First-principles data

* C14H14N2O4S (#2): r2SCAN+rVV10 minimum hydrogen–nitrogen bond distance d_min 1.02 Å, minimum carbon–hydrogen bond distance d_min 1.08 Å, minimum oxygen–nitrogen bond distance d_min 1.23 Å, closest C–C contact distance 1.38 Å, minimum carbon–nitrogen bond distance d_min 1.38 Å, minimum oxygen–sulfur bond distance d_min 1.44 Å